First-principles data

Compound	Symmetry	Functional	Result
CaPdAuSi₂	I4̄m2	r²SCAN	resistivity times mean free path along worst axis 13.7 ×10⁻¹⁶ Ω m²
Ta2NiRh5	Pbam	r²SCAN	field gradient Vzz (Ta) -0.99 ×10²¹ V/m²; field gradient's asymmetry (Ta) 0.37; quadrupole coupling size (Ta) 76.0 MHz; highest NQR line (Ta) 16.1 MHz; field gradient Vzz (Ni) 0.48 ×10²¹ V/m²; field gradient's asymmetry (Ni) 0.62
Na₃AgH₄	Pmn2₁	r²SCAN	distance to the next valence band 0.24 eV
FeCo₃	I4/mmm	r²SCAN	interband ε2 (0.5 eV) 36; interband ε2 (0.75 eV) 27; interband ε2 (1 eV) 29; interband ε2 (1.25 eV) 26; interband ε2 (1.5 eV) 23; interband ε2 (2 eV) 22